{"compound": "protonolysis reaction SiHCl2NH2(g) + NH3(g) → SiCl2(NH2)2(g) + H2(g)", "method": "PW6B95-D3(BJ)//ωB97X-D3(BJ)", "ΔHr(T = 298 K) [kJ/mol]": -66.9}
{"compound": "protonolysis reaction SnCl2(g) + H2O2(g) → Sn(OOH)Cl(g) + HCl(g)", "method": "ωB97M-V//ωB97X-D3(BJ)", "ΔHr(T = 298 K) [kJ/mol]": 47.2, "reaction free energy ΔG at 100 °C and 1 bar [kJ/mol]": 53.8, "reaction free energy ΔG at 200 °C and 1 bar [kJ/mol]": 55.3, "reaction free energy ΔG at 300 °C and 1 bar [kJ/mol]": 56.7, "reaction free energy ΔG at 400 °C and 1 bar [kJ/mol]": 57.9}
{"compound": "gas-phase addition WOF4 + SiCl(CH3)3 → W(Si(CH3)3(O))ClF4", "method": "ωB97M-V//ωB97X-D3(BJ)", "remark": "not checked against measurements", "ΔHr(T = 298 K) [kJ/mol]": -43.5, "reaction free energy ΔG at 100 °C and 1 bar [kJ/mol]": 15.4, "reaction free energy ΔG at 200 °C and 1 bar [kJ/mol]": 32.2, "reaction free energy ΔG at 300 °C and 1 bar [kJ/mol]": 49.0, "reaction free energy ΔG at 400 °C and 1 bar [kJ/mol]": 65.8}
{"compound": "protonolysis reaction MoO(NH2)2Cl2(g) + NH3(g) → MoO(NH2)3Cl(g) + HCl(g)", "method": "ωB97M-V//ωB97X-D3(BJ)", "remark": "this method missed its lab check on transition metals' reaction enthalpies", "ΔHr(T = 298 K) [kJ/mol]": 29.8, "reaction free energy ΔG at 100 °C and 1 bar [kJ/mol]": 34.1, "reaction free energy ΔG at 200 °C and 1 bar [kJ/mol]": 34.7, "reaction free energy ΔG at 300 °C and 1 bar [kJ/mol]": 35.0, "reaction free energy ΔG at 400 °C and 1 bar [kJ/mol]": 35.1}
{"compound": "gas-phase abstraction Ru(cod)(CO)3 + O → Ru(cyclo[CH2CH2CHCHCH2CHCHCH])(CO)3 + OH", "system": "cod: 1,5-cyclooctadiene", "method": "ωB97M-V//ωB97X-D3(BJ)", "remark": "this method missed its lab check on transition metals' reaction enthalpies", "ΔHr(T = 298 K) [kJ/mol]": -77.0, "reaction free energy ΔG at 100 °C and 1 bar [kJ/mol]": -88.8, "reaction free energy ΔG at 200 °C and 1 bar [kJ/mol]": -92.0, "reaction free energy ΔG at 300 °C and 1 bar [kJ/mol]": -95.4, "reaction free energy ΔG at 400 °C and 1 bar [kJ/mol]": -98.7}
{"compound": "the gas-phase protolysis Rh(C2H4)2(acac) + N2H4 → Rh(NH2NH)(C2H4)2 + Hacac", "system": "Hacac: acetylacetone (enol), acac: acetylacetonate", "method": "r2SCAN-D4//ωB97X-D3(BJ)", "remark": "the same calculation in ωB97M-V missed its lab check on transition metals' reaction enthalpies", "ΔHr(T = 298 K) [kJ/mol]": 80.9}
{"compound": "gas-phase protolysis WH2Cp2 + (CH3)2NNH2 → WH(CH3N(CH3)NH)Cp2 + H2", "method": "PBE0-D3(BJ)//ωB97X-D3(BJ)", "remark": "the same calculation in ωB97M-V missed its lab check on transition metals' reaction enthalpies", "ΔHr(T = 298 K) [kJ/mol]": 46.7}
{"compound": "gas-phase protolysis Ir(CH2CHCHCH2)Cp + CH3OH → Ir(CH2CHCHCH2)(CH3O) + CpH", "method": "CCSD(T)//ωB97X-D3(BJ)", "remark": "the same calculation in ωB97M-V missed its lab check on transition metals' reaction enthalpies", "ΔHr(T = 298 K) [kJ/mol]": 181.2}
{"compound": "protonolysis reaction WO(NH2)3Cl(g) + NH3(g) → WO(NH2)4(g) + HCl(g)", "method": "r2SCAN-D4//ωB97X-D3(BJ)", "remark": "the same calculation in ωB97M-V missed its lab check on transition metals' reaction enthalpies", "ΔHr(T = 298 K) [kJ/mol]": 97.6}
{"compound": "the gas-phase ligand exchange TiHI3 + AlH3 → TiH2I2 + AlH2I", "method": "ωB97M-V//ωB97X-D3(BJ)", "remark": "not checked against measurements", "ΔHr(T = 298 K) [kJ/mol]": 28.2, "reaction free energy ΔG at 100 °C and 1 bar [kJ/mol]": 17.8, "reaction free energy ΔG at 200 °C and 1 bar [kJ/mol]": 14.2, "reaction free energy ΔG at 300 °C and 1 bar [kJ/mol]": 10.4, "reaction free energy ΔG at 400 °C and 1 bar [kJ/mol]": 6.4}
{"compound": "gas-phase reaction in which HF adds oxidatively to the acetylacetonato complex Rh(acac)(CO) to produce RhH(acac)F(CO)", "system": "acac: acetylacetonate", "method": "PW6B95-D3(BJ)//ωB97X-D3(BJ)", "remark": "the same calculation in ωB97M-V missed its lab check on transition metals' reaction enthalpies; a species has a lower, rearranged form", "ΔHr(T = 298 K) [kJ/mol]": -39.5}
{"compound": "gas-phase ligand exchange MoHCp(CO)3 + Al(CH3)3 → MoH(CH3)(CO)3 + Al(CH3)2Cp", "method": "r2SCAN-D4//ωB97X-D3(BJ)", "remark": "not checked against measurements", "ΔHr(T = 298 K) [kJ/mol]": 236.5}
{"compound": "protolysis of Ta(C5H5)(CO)4 with N2H4 in the gas phase, yielding Ta(NH2NH)(CO)4 + CpH", "method": "ωB97M-V//ωB97X-D3(BJ)", "remark": "this method missed its lab check on transition metals' reaction enthalpies", "ΔHr(T = 298 K) [kJ/mol]": 129.5, "reaction free energy ΔG at 100 °C and 1 bar [kJ/mol]": 125.4, "reaction free energy ΔG at 200 °C and 1 bar [kJ/mol]": 124.2, "reaction free energy ΔG at 300 °C and 1 bar [kJ/mol]": 122.9, "reaction free energy ΔG at 400 °C and 1 bar [kJ/mol]": 121.6}
{"compound": "gas-phase ligand-exchange reaction Hf(CH3)2I2 + Al(CH3)3 → Hf(CH3)3I + Al(CH3)2I", "method": "PW6B95-D3(BJ)//ωB97X-D3(BJ)", "remark": "not checked against measurements", "ΔHr(T = 298 K) [kJ/mol]": 32.3}
{"compound": "gas-phase ligand-exchange reaction RuH2(O)F2 + SiH4 → RuH3(O)F + SiH3F", "method": "CCSD(T)//ωB97X-D3(BJ)", "remark": "not checked against measurements; a species has a lower, rearranged form", "ΔHr(T = 298 K) [kJ/mol]": -160.4}
{"compound": "gas-phase protolysis SiH(N(CH3)2)3 + PH3 → CH3N(CH3)SiH(PH2)N(CH3)CH3 + HN(CH3)2", "method": "PBE0-D3(BJ)//ωB97X-D3(BJ)", "ΔHr(T = 298 K) [kJ/mol]": 42.0}
{"compound": "gas-phase abstraction Cu(hfac)(cod) + OH → Cu(cyclo[CH2CH2CHCHCH2CHCHCH])(hfac) + H2O", "system": "cod: 1,5-cyclooctadiene, hfac: hexafluoroacetylacetonate", "method": "ωB97M-V//ωB97X-D3(BJ)", "remark": "this method missed its lab check on transition metals' reaction enthalpies", "ΔHr(T = 298 K) [kJ/mol]": -127.9, "reaction free energy ΔG at 100 °C and 1 bar [kJ/mol]": -133.2, "reaction free energy ΔG at 200 °C and 1 bar [kJ/mol]": -134.6, "reaction free energy ΔG at 300 °C and 1 bar [kJ/mol]": -136.1, "reaction free energy ΔG at 400 °C and 1 bar [kJ/mol]": -137.5}
{"compound": "gas-phase protolysis Cu(dmap)2 + CH3OH → Cu(CH3O)(dmap) + Hdmap", "system": "Hdmap: 1-dimethylamino-2-propanol, dmap: 1-dimethylamino-2-propoxide", "method": "PBE0-D3(BJ)//ωB97X-D3(BJ)", "remark": "the same calculation in ωB97M-V missed its lab check on transition metals' reaction enthalpies", "ΔHr(T = 298 K) [kJ/mol]": 85.1}
{"compound": "gas-phase abstraction Rh(MeCp)(chd) + O → Rh(cyclo[C(CH2)CHCHCHCH])(chd) + OH", "system": "chd: 1,3-cyclohexadiene", "method": "r2SCAN-D4//ωB97X-D3(BJ)", "remark": "the same calculation in ωB97M-V missed its lab check on transition metals' reaction enthalpies", "ΔHr(T = 298 K) [kJ/mol]": -75.0}
{"compound": "protonolysis reaction SnHCl3(g) + H2(g) → SnH2Cl2(g) + HCl(g)", "method": "PBE0-D3(BJ)//ωB97X-D3(BJ)", "ΔHr(T = 298 K) [kJ/mol]": 64.7}
{"compound": "SiH3N(CH3)2 + CF3 → SiH2N(CH3)2 + CHF3 (abstraction, gas phase)", "method": "PW6B95-D3(BJ)//ωB97X-D3(BJ)", "ΔHr(T = 298 K) [kJ/mol]": -71.4}
{"compound": "gas-phase oxidative-addition pathway from Pt(CH3)2 + GeH4 to PtH(GeH3)(CH3)2", "method": "CCSD(T)//ωB97X-D3(BJ)", "remark": "the same calculation in ωB97M-V missed its lab check on transition metals' reaction enthalpies; a species has a lower, rearranged form; the bond is only partly broken in the product", "ΔHr(T = 298 K) [kJ/mol]": -84.4}
{"compound": "protonolysis reaction ScCl3(g) + CH3SH(g) → Sc(CH3S)Cl2(g) + HCl(g)", "method": "ωB97M-V//ωB97X-D3(BJ)", "remark": "this method missed its lab check on transition metals' reaction enthalpies", "ΔHr(T = 298 K) [kJ/mol]": 74.8, "reaction free energy ΔG at 100 °C and 1 bar [kJ/mol]": 76.7, "reaction free energy ΔG at 200 °C and 1 bar [kJ/mol]": 77.8, "reaction free energy ΔG at 300 °C and 1 bar [kJ/mol]": 78.9, "reaction free energy ΔG at 400 °C and 1 bar [kJ/mol]": 79.9}
{"compound": "protonolysis reaction AlCl3(g) + CH3SH(g) → Al(CH3S)Cl2(g) + HCl(g)", "method": "PBE0-D3(BJ)//ωB97X-D3(BJ)", "ΔHr(T = 298 K) [kJ/mol]": 41.6}